DFT results

Within EAM (force field), CoCu (C2) (remark: without LO-TO splitting) is found to have a top optical phonon of 303 cm⁻¹. Within r2SCAN+D3(BJ), CH7F5N6O2S (P-1) (3 GPa) (remark: without LO-TO splitting) is found to have a top optical phonon of 3705 cm⁻¹. Within r2SCAN+D3(BJ), C4H6I2N2Zn (Cmcm) (at 1 GPa) (remark: without LO-TO splitting) is found to have a top optical phonon of 3163 cm⁻¹. Within EAM (force field), CoNi7 (P-6m2) (remark: without LO-TO splitting) is found to have a top optical phonon of 310 cm⁻¹. InGaTi5Sb7 (R3m) was studied in PET-OMat-S (machine-learned potential) (remark: without LO-TO splitting), where its top optical phonon equals 257 cm⁻¹. Within DFT-PBEsol, InAlPAs (Pmm2) (+3% uniaxial strain along [001], other dimensions held) (remark: without LO-TO splitting) is found to have a top optical phonon of 380 cm⁻¹. TlNa2Bi (Pmmn) was studied in PET-MAD-S 1.6 (machine-learned potential) (remark: without LO-TO splitting), where its top optical phonon equals 163 cm⁻¹. Within MACE-MPA-0 (machine-learned potential), Ta3W2Mo4 (P-3m1) (remark: without LO-TO splitting) is found to have a top optical phonon of 236 cm⁻¹. Within DFT-PBEsol, NbCu2 (I4/mmm) (remark: without LO-TO splitting) is found to have a top optical phonon of 229 cm⁻¹. C10H2F4O2S (P-1) (4 GPa) was studied in rVV10 (remark: without LO-TO splitting), where its top optical phonon equals 3254 cm⁻¹. BeMg4Te5 (I-4) was studied in DFT-r2SCAN (remark: without LO-TO splitting), where its top optical phonon equals 401 cm⁻¹. Within PET-OMat-S (machine-learned potential), GaAl2Bi3 (P3m1) (remark: without LO-TO splitting) is found to have a top optical phonon of 280 cm⁻¹. SrCd2As2 (P-3m1) (+1.6% uniaxial strain along [0001]) was studied in DFT (LDA) (remark: without LO-TO splitting), where its top optical phonon equals 182 cm⁻¹. Within MACE-MPA-0 (machine-learned potential), CdCr2Te4 (Fd-3m) (remark: without LO-TO splitting) is found to have a top optical phonon of 263 cm⁻¹. Within PET-MAD-S 1.6 (machine-learned potential), MoPt4 (I4/m) (remark: without LO-TO splitting) is found to have a top optical phonon of 172 cm⁻¹. Within rVV10, C5H5N3Te (P-1) (remark: without LO-TO splitting) is found to have a top optical phonon of 3336 cm⁻¹. In4BiTe3 (I4/mmm) was studied in DFT-PBEsol (remark: without LO-TO splitting), where its top optical phonon equals 119 cm⁻¹. Within DFT-HSE06, CoNiAl2 (P4/mmm) (remark: without LO-TO splitting) is found to have a top optical phonon of 398 cm⁻¹. Hf4SnC3 (P6_3/mmc) was studied in PET-OMAD-S (machine-learned potential) (remark: without LO-TO splitting), where its top optical phonon equals 627 cm⁻¹. Within MACE-MPA-0 (machine-learned potential), V2MoFe (Fm-3m) (remark: without LO-TO splitting) is found to have a top optical phonon of 256 cm⁻¹. Within SevenNet-0 (machine-learned potential), LaNi3PtAl6 (Amm2) (remark: without LO-TO splitting) is found to have a top optical phonon of 354 cm⁻¹. CoNi3Ag2 (P3m1) was studied in MACE-MPA-0 (machine-learned potential) (remark: without LO-TO splitting), where its top optical phonon equals 252 cm⁻¹. Within DFT-PBEsol, La2Rh4GaAl3 (P-4m2) (remark: without LO-TO splitting) is found to have a top optical phonon of 344 cm⁻¹. Within SevenNet-l3i5 (machine-learned potential), Ni5FeCo4 (P4/mmm) (remark: without LO-TO splitting) is found to have a top optical phonon of 285 cm⁻¹. Fe7Pt (I4/mmm) was studied in SevenNet-0 (machine-learned potential) (remark: without LO-TO splitting), where its top optical phonon equals 235 cm⁻¹. MgSn2As2 (R-3m) was studied in DFT-HSE06 (remark: without LO-TO splitting), where its top optical phonon equals 206 cm⁻¹. LaBiAl2O6 (P-3m1) was studied in MACE-MPA-0 (machine-learned potential) (remark: without LO-TO splitting), where its top optical phonon equals 810 cm⁻¹. Within DFT-HSE06, MgNi4Zn3 (P4/mmm) (remark: without LO-TO splitting) is found to have a top optical phonon of 325 cm⁻¹. SrMg2Au2Pb2 (R-3m) was studied in PET-MAD-S 1.6 (machine-learned potential) (remark: without LO-TO splitting), where its top optical phonon equals 236 cm⁻¹. Ta2NbGe2 (P4/mbm) was studied in DFT-PBEsol (remark: without LO-TO splitting), where its top optical phonon equals 290 cm⁻¹. Within PET-OMat-S (machine-learned potential), Ba3VN3 (Cmcm) (remark: without LO-TO splitting) is found to have a top optical phonon of 708 cm⁻¹. octafluoronaphthalene (C10F8) (1.5 GPa) was studied in r2SCAN+D3(BJ) (remark: without LO-TO splitting), where its top optical phonon equals 1695 cm⁻¹.